Simulation summary

Task: estimate the r²SCAN on HSE06 geometries result for an aluminum-on-hafnium substitution complexed with a fluorine-on-oxygen substitution in ordered Hf0.5Zr0.5O2 (Pc, no. 7) (polar orthorhombic phase, Hf and Zr in alternate (001) planes, charge +1, spin 1/2, on the O site with 2 Hf and 1 Zr at a mean 2.11 Å, about C1 symmetry, nucleus: Zr with 7 O at 2.02 to 2.43 Å, 2.43 Å from the atom with the most spin) (remark: a lower, rearranged state exists; the isotropic part is numerically unsure by about 3 MHz; the isotropic part lacks core polarization; in a test radical the isotropic part was over 25% off the all-electron value).
Answer: ⁹¹Zr isotropic hyperfine coupling constant 7.49 MHz

Task: estimate the DD-PBE0 on HSE06 geometries result for a niobium-on-zirconium substitution complexed with a scandium-on-zirconium substitution in m-ZrO2 (charge +1, spin 1/2, about C1 symmetry, nucleus: Zr with 7 O at 2.06 to 2.26 Å, 2.26 Å from the atom with the most spin) (remark: a lower, rearranged state exists; the isotropic part is numerically unsure by about 3 MHz; the isotropic part lacks core polarization).
Answer: ⁹¹Zr isotropic hyperfine coupling constant 8.74 MHz